crystal; symmetry; case; theory; remark; result
diamond cubic elemental silicon; -; Sb-vacancy complex, minimum-energy configuration at every charge state; HSE06; "the spin is unsure; it may have changed its form"; change in formation energy at -2% biaxial strain in the (001) plane in the most favourable orientation (charge +1, Fermi level at the valence band top) -528 meV
diamond (carbon); -; substitutional Os dopant, charge -1, spin 1/2, about C3v symmetry, nucleus: Os with 12 C at 1.82 to 2.59 Å, part of the defect and with the most spin; HSE06; -; "net spin on the atom (in its Voronoi cell) 0.288 electrons; net s spin on the atom (in its PAW sphere) 0.021 electrons; net p spin on the atom (in its PAW sphere) 0.032 electrons; net d spin on the atom (in its PAW sphere) 0.197 electrons; net f spin on the atom (in its PAW sphere) 0.001 electrons"
baddeleyite (zirconium oxide); -; Hf substitutional on Zr complexed with a native O interstitial, charge +2, atom: Hf with 7 O at 2.03 to 2.27 Å, part of the defect; r2SCAN ΔSCF; "such values missed their lab check, which had only other elements; the frozen core may make Hf's shifts 10 to 20% too large"; "core-level Hf 4f binding-energy shift (relative to Hf on Zr's site at charge 0) 0.54 eV; initial-state part of the Hf 4f shift (relative to Hf on Zr's site at charge 0) 0.54 eV; final-state (screening) part of the Hf 4f shift (relative to Hf on Zr's site at charge 0) 0.00 eV"
Al1 N1 Ti2; P6_3/mmc; chlorine trapped by the titanium vacancy; r2SCAN+rVV10 on rescaled r2SCAN geometries; not checked against measurements; "log10 of the vacancies per host atom needed to trap half of the Cl (100 °C) -37.1; log10 of the vacancies per host atom needed to trap half of the Cl (400 °C) -21.1; log10 of the vacancies per host atom needed to trap half of the Cl (800 °C) -13.7"
H_i in a-In-Ga-Sn-O (In:Ga:Sn = 1:1:1); -; average over sites; HSE06; "a learned potential made the glass; not checked against measurements"; lowest single-hop barrier (charge +1, the proton moves to another O) 0.80 eV
sublimation 1/2 Cu2(C6H6F9O3P)4(O2CCF3)2(s) → CuC14F21H12O8P2(g) (C6H6F9O3P has SMILES FC(F)(F)COP(OCC(F)(F)F)OCC(F)(F)F); -; molecular solid with P21/c symmetry, 2-formula-unit primitive cell, idealized ordered version of a disordered crystal; rev-vdW-DF2; "this method missed its lab check on differences between like compounds; this functional's sublimation energies depend on the pseudopotentials"; "static sublimation energy (no vibrations) 180.9 kJ/mol; sublimation enthalpy at 298 K 175.8 kJ/mol"
amorphous Ga-Zn oxide (Ga:Zn = 2:1); -; "O atom (bonded to 2 Ga and 2 Zn; to 3 Ga without the defect; 2.67 Å from the defect) at interstitial H (charge -1; as H on metal; nearest metals Zn at 1.7 Å, Ga at 1.7 Å, Ga at 3.2 Å, Ga at 3.3 Å and Ga at 3.4 Å)"; LAK on r2SCAN geometries; "such values missed their lab check; a learned potential made the glass; usually not the lowest form at this charge; includes a lasting rearrangement of the glass"; quadrupole coupling C_Q of ¹⁷O 3.80 MHz
β-Si3N4(0001) with 6.0 NH2 and 6.0 NH per nm²; -; reaction N-H* + GeH4 → N-GeH3* + H2 (first ligand exchange), 1.50 nm² cell; transition-state theory on HSE06-D3(BJ)//r2SCAN+rVV10 with a CCSD(T) cluster correction; r2SCAN+rVV10 missed its lab check on barriers; "log10 of the rate of crossing the barrier in s⁻¹ (from the gas at 1 Torr, per free site, 100 °C) -21.6; log10 of the rate of crossing the barrier in s⁻¹ (from the gas at 1 Torr, per free site, 200 °C) -16.6; log10 of the rate of crossing the barrier in s⁻¹ (from the gas at 1 Torr, per free site, 300 °C) -13.3; log10 of the rate of crossing the barrier in s⁻¹ (from the gas at 1 Torr, per free site, 400 °C) -11.0; log10 of the rate constant of crossing the barrier in s⁻¹ (from the adsorbed state, 100 °C) -15.1; log10 of the rate constant of crossing the barrier in s⁻¹ (from the adsorbed state, 200 °C) -9.5"
IGZO; R3m; Ce substitutional on Zn, ordered approximant, net defect charge +2 e, 1×10²⁶ defects/m³, e-ph scattering omitted; PBEsol (partly with r2SCAN force constants) + T-matrix and Boltzmann transport; "the same calculation in r2SCAN missed its lab check on dopants that give free carriers; the defect's scattering is probably a little low; the real, disordered material conducts heat much less well"; "lattice thermal conductivity at 300 K (perpendicular to c) 15.2 W/(m K); lattice thermal conductivity at 300 K (along c) 10.3 W/(m K)"
the first transition state in the aqueous cleavage of the In-P bond of In(OH)2(H2O)-PH2 (a cluster model of InP) by water (helped by NH3); -; "3 further explicit waters, etchant at 1 mol/L, hydrolysis; at this point: H transfer"; B3LYP-D4/C-PCM; -; magnitude of the imaginary frequency 424 cm-1
cuprite dicopper oxide; -; Mg substitutional on Cu complexed with an O monovacancy, charge -1, atom: Cu with 1 O at 1.94 Å and 3 Cu at 2.41 to 2.48 Å, bonded to the defect's own Cu; r2SCAN; -; "Bader charge of Cu (ground state) 0.20 e; change in the Bader charge of Cu (from the perfect crystal) -0.35 e"
thermal MoI4/SiH4/H2 ALD process for MoSi2 on the Si-terminated (10-11) face of hexagonal MoSi2; -; doses: 10 Pa for 2 s then 100 Pa for 10 s then 100 Pa for 10 s, with 5 s purges; a mean-field microkinetic model on optB88-vdW//rev-vdW-DF2 (worse than guessing on published processes); "this model missed its lab check; growth from the precursor alone may be false; saturation is unsure, as dense layers rebuild the surface; unlimited, CVD-like growth from an endless supply of gas, with solid MoI2 favoured"; "net Mo growth per cycle (300 °C) 560 atoms/nm²; net Si growth per cycle (300 °C) 1100 atoms/nm²"
amorphous ternary oxide containing indium and gallium in a mole ratio of 2 to 1; -; O atom (neighbours In at 2.08 Å (which has 6 O), In at 2.11 Å (6 O), In at 2.14 Å (5 O), In at 2.32 Å (6 O)), pristine, quenched model 2, 1 eV broadening, energies calibrated against the measured ZnO peak; LAK with a full core hole on r2SCAN geometries; "such values missed their lab check; a learned potential made the glass"; "onset of the O K-edge absorption (where the cross-section reaches 0.25 Mb) 531.88 eV; centroid of the O K-edge absorption (over 528 to 548 eV) 538.53 eV; peak energy of the O K-edge absorption (1st of 3 peaks) 533.3 eV; peak energy of the O K-edge absorption (2nd of 3 peaks) 535.6 eV; peak energy of the O K-edge absorption (3rd of 3 peaks) 540.1 eV"
(01-12) InF3 surface; -; ligand transfer F* + Zn(CH3)2 → CH3* + ZnF(CH3), which hands CH3 to a top In atom (originally bonded to 6 F), lateral cell area of 1.17 nm²; r2SCAN+rVV10; "not checked against measurements; the product has a lower form"; "reaction energy (from the separated reactants to the separated products) 0.96 eV; desorption energy of the gaseous product 2.35 eV"
α-aluminium oxide; -; Be substitutional on Al, charge +2, spin 3/2, about C3 symmetry, nucleus: O with 4 Al at 1.87 to 2.03 Å, 2.47 Å from the atom with the most spin, mean of 3 alike; HSE06; -; net p spin on the atom (in its PAW sphere) 0.125 electrons
gaseous CuCl(NCMe); -; name: (acetonitrile)chlorocopper; ωB97M-V//ωB97X-D3(BJ); not checked against measurements; anion vertical detachment energy (the anion is rearranged) 2.56 eV
α-gallium mononitride; -; Sn substitutional on Ga complexed with a Zn substitutional on Ga, charge 0, atom: Zn with 4 N at 2.00 to 2.04 Å, part of the defect; r2SCAN ΔSCF; such values missed their lab check, which had only other elements; "core-level Zn 2p binding-energy shift (relative to Zn on Ga's site at charge -1) 0.47 eV; initial-state part of the Zn 2p shift (relative to Zn on Ga's site at charge -1) 0.49 eV; final-state (screening) part of the Zn 2p shift (relative to Zn on Ga's site at charge -1) -0.02 eV"
atomic H adsorbed on Al-terminated γ-TiAl(110) precovered with 19.0 Ti per nm²; -; simulation cell of 1.37 nm² in the surface plane; rev-vdW-DF2; "the surface itself rearranges; the layer rearranges into a lower form than its reference"; "work function change on adsorption 0.00 eV; highest harmonic wavenumber of the adsorbate 1038 cm-1"
the reaction WOCl4* → WOCl3* + Cl* on Si-terminated tetragonal WSi2(112) precovered with 3.2 N(CH3)2 per nm²; -; 1.24 nm² cell; harmonic transition-state theory on r2SCAN+rVV10//rev-vdW-DF2; "the same calculation in rev-vdW-DF2 missed its lab check on clean surfaces' barriers; the layer rearranges into a higher form than its reference, and a lower one may exist; any barrier to entering the layer is left out; may be too fast, as any rise to the separated fragments isn't counted"; log10 of the reaction probability per collision from the gas (300 °C, if the layer doesn't block it) 0.0
interstitial H near the interface of HfO2/SiO2 on Si(001); -; 1.3 Å into the amorphous SiO2 from interface 1, the upper (001) face of Si against SiO2, bonded to 1 Si at charge +1, bonded to 1 Si at charge -1, Fermi level at the VBM of Si, against H2 molecules; HSE06; "one site in one model; its rebonding leaves an atom further out short of a bond; not converged with the cell's size; not checked against measurements"; formation energy (charge +1) 0.86 eV
hydrolysis of the Ge-Ge bond in Ge(OH)2F-GeH3 (a cluster model of germanium) in aqueous solution; -; associative reaction in pure water with 3 more waters included explicitly; LC-ωPBE-D3(BJ)/SMD//B3LYP-D4; "this method missed its lab check; ωB97M-V's barriers for Ge and SiGe are far above those from measured etch rates"; "Gibbs energy barrier at 25 °C (largest rise from the reactants or any minimum reached first) 175.2 kJ/mol; log10 of the Eyring rate per bond in s⁻¹ (25 °C, in pure water) -17.9"
amorphous ternary oxide containing indium and gallium in a mole ratio of 1 to 1; -; "O atom (bonded to 3 In and 1 Ga; 3.14 Å from the defect) at an O vacancy with one H 2.5 Å away (charge -1; as H on metal; the missing O was bonded to 3 In; the metals nearest to the vacant site are In at 1.6 Å, In at 1.9 Å, In at 2.2 Å, Ga at 3.2 Å and In at 3.5 Å)"; r2SCAN; "not checked against measurements; a learned potential made the glass; metals trap two of the electrons, and in HSE06 such forms are almost never as stable as charge +1; without the cell's charged background, about 0.2 eV higher per unit of positive charge; with the core hole its sign may differ"; "initial-state O 1s binding-energy shift (relative to its element's mean in the defect-free film) -0.01 eV; initial-state O 1s binding-energy shift (relative to the same atom without the defect) -0.12 eV"
reaction RuCl2(CO)3(g) + 5/2 AlH(CH3)2(g) → RuAl(s) + 5/4 Al(CH3)2Cl(g) + 1/4 AlCl3(g) + 3 CO(g) + 5/2 CH4(g); -; -; ωB97M(2) with measured sublimation enthalpies and rev-vdW-DF2's formation energy of the solid; the same calculation in ωB97M-V missed its lab check; reaction enthalpy at 298 K -4.74 eV
α-cristobalite SiO2(101) with 4.9 single silanols per nm²; -; reaction O-H* + FeCp2 → O-Fe(C5H5)* + CpH (first ligand exchange), 1.63 nm² cell; HSE06-D3(BJ)//r2SCAN+rVV10; "r2SCAN+rVV10 missed its lab check on barriers; a higher saddle may lie on the way; a spin crossing wasn't calculated; a structure isn't fully relaxed; its electronic state is in doubt; the path was followed in a higher electronic state"; "activation barrier (from the adsorbed state) 1.97 eV; transition-state energy (relative to the separated reactants) 1.19 eV; reverse barrier (from the adsorbed products) 0.85 eV; overall barrier (largest rise from any state to a later one, desorption included) 1.97 eV"
bare HfO2(-111) slab of the monoclinic polymorph; -; reaction ZrCp(NMe2)3 → Zr(C5H5)(NMe2)2* + NMe2* (dissociative adsorption), 1.31 nm² slab cell; ωB97M-V//r2SCAN+rVV10; not checked against measurements; reaction energy (from the separated reactants to the product) -3.68 eV
bare Ge(111), with adatoms and rest atoms (2×2); -; etch step PF3(g) → F (on 1 Ge) + PF2 (on 1 Ge) (PF3 breaking its P-F bond), periodic slab with a lateral area of 1.66 nm²; r2SCAN+rVV10; so low a frequency is only rough; lower bound on the transition state's imaginary frequency 169 cm-1
Si–N bond cleavage in SiF3-NHSi(CH3)3 (a cluster model of SiCN) by HF2⁻ in aqueous solution; -; microsolvated by 3 extra waters, 1 mol/L etchant, associative route; ωB97M-V/SMD//B3LYP-D4; "this method missed its lab check; ωB97M-V's Si-N barriers are far below those from measured etch rates"; "gas-phase electronic part of the Gibbs energy barrier at 25 °C 23.8 kJ/mol; continuum solvation part of the Gibbs energy barrier at 25 °C 27.5 kJ/mol; zero-point part of the Gibbs energy barrier at 25 °C -13.6 kJ/mol; thermal enthalpy part of the Gibbs energy barrier at 25 °C 3.2 kJ/mol; entropic (-TΔS) part of the Gibbs energy barrier at 25 °C -8.6 kJ/mol"
Si2N2O; Cmc21; Al on Si's site next to Al on Si's site, charge +1, spin 3/2, about C1 symmetry, nucleus: N with 1 Si at 1.74 Å and 2 Al at 1.86 to 1.88 Å, with the most spin; HSE06; -; "isotropic ¹⁴N hyperfine coupling a 8.67 MHz; axial ¹⁴N hyperfine coupling b (A∥ = a + 2b) 12.5 MHz; quadrupole coupling eQVzz/h of ¹⁴N 5.36 MHz; field-gradient asymmetry η 0.24; net spin on the atom (in its Voronoi cell) 0.861 electrons; net s spin on the atom (in its PAW sphere) 0.020 electrons"
amorphous ternary oxide containing indium and zinc in a mole ratio of 1 to 3; -; "O atom (bonded to 4 Zn; 2.90 Å from the defect) at an O vacancy (charge 0; the missing O was bonded to 1 In and 3 Zn; nearest metals Zn at 1.6 Å, Zn at 1.8 Å, Zn at 1.8 Å, In at 2.6 Å and Zn at 3.1 Å)"; HSE06 on r2SCAN geometries; "such values missed their lab check; a learned potential made the glass"; quadrupole coupling C_Q of ¹⁷O 0.90 MHz
initially bare Rh(111), after adsorbing 8.0 F per nm²; -; reaction HF(g) → F(surface) + 1/2 H2(g), 0.75 nm² cell; RPBE//r2SCAN+rVV10; "r2SCAN+rVV10 missed its lab check; r2SCAN+rVV10's magnetism here may be an artefact"; mean reaction energy (from zero up to this coverage) 0.59 eV
(111)-oriented polar orthorhombic Hf0.5Zr0.5O2 (space group Pca2_1) between short-circuited (0001)-oriented ruthenium electrodes; -; 6 cation planes thick, ordered alloy, hcp Ru strained to fit the film, abrupt single-domain model, polarization counted from cubic fluorite, with Sc in place of all the outermost cations and 1/2 O removed for each outermost cation at its top interface, polarized toward the top interface; PBEsol on r2SCAN+rVV10 geometries; not checked against measurements; out-of-plane electric field in the film (negative if it opposes the polarization) 2.2 MV/cm
Pca2_1 Hf0.5Zr0.5O2(001) ferroelectric capacitor with TaC(110) top and bottom electrodes in short circuit; -; 8 cation planes thick, ordered alloy, rock-salt TaC strained to fit the film, abrupt single-domain model, polarization counted from cubic fluorite, at the interface that the polarization points away from; r2SCAN+rVV10; "not checked against measurements; the film reconstructed here"; "areal density of contacts from the film's Hf to the electrode's C 3.8 per nm²; shortest length of contacts from the film's Hf to the electrode's C 2.54 Å; mean length of contacts from the film's Hf to the electrode's C 2.71 Å; areal density of contacts from the film's Zr to the electrode's Ta 11.4 per nm²; shortest length of contacts from the film's Zr to the electrode's Ta 2.97 Å; mean length of contacts from the film's Zr to the electrode's Ta 3.43 Å"